* Al(C2H5)* on Al/Co-terminated CoAl(110): RPBE//rev-vdW-DF2 (remark: the same calculation in rev-vdW-DF2 missed its lab check) formation energy (against Al(s), CH4(g) and H2(g)) 0.31 eV
* AlH3Cl on Al-terminated Al3Ta(110): RPBE//rev-vdW-DF2 (remark: the same calculation in rev-vdW-DF2 missed its lab check) formation energy (against Al(s), HCl(g) and H2(g)) -1.72 eV
* SiBrCH3* on Si-terminated t-WSi2(112): RPBE//rev-vdW-DF2 (remark: the same calculation in rev-vdW-DF2 missed its lab check) formation energy (against CH4(g), SiH4(g), HBr(g) and H2(g)) -0.61 eV
* Cl_O defect in amorphous InGaZnO4, O site originally coordinated by Ga (1.83 Å) and two Zn (1.93, 1.96 Å), EF at the CBM, referenced to ½Cl2 and ½O2: DD-PBE0 (remark: a learned potential made the glass; not checked against measurements; one site in one model; includes a lasting rearrangement of the glass) formation energy (charge -1) 2.85 eV
* COOH adsorbed on θ-CuAl2(001) with Al termination: rev-vdW-DF2 (remark: this method missed its lab check) formation energy (against H2O(g), CH4(g) and H2(g)) 1.13 eV
* O_i defect in amorphous In-Ga-Zn oxide, cation ratio In:Ga:Zn = 2:1:3, at a site where it rests at charge 0 as a peroxide ion, with O bonded to In at 2.16 Å, In at 2.25 Å, In at 2.29 Å, and O bonded to Zn at 2.07 Å, Zn at 2.10 Å, Fermi level at the conduction band minimum, against ½O2: hybrid DFT (HSE06) (remark: a learned potential made the glass; not checked against measurements, and a related check on crystals missed; one site in one model) formation energy (charge 0) 1.00 eV
* single F-for-O substitution in an amorphous oxide with cation composition In:Ga:Zn = 2:3:1, averaged over sites, EF = CBM, ½F2 and ½O2 references: HISS (remark: a learned potential made the glass; not checked against measurements) formation energy (charge +1) -0.28 eV
* Mo(HBr)(NH)Br2 adsorbed on the Mo/N-terminated (001) surface of β-Mo2N: rev-vdW-DF2 (remark: this method missed its lab check; some starts fell apart, so it may be short-lived) formation energy (against Mo(s), HBr(g), NH3(g) and H2(g)) -3.88 eV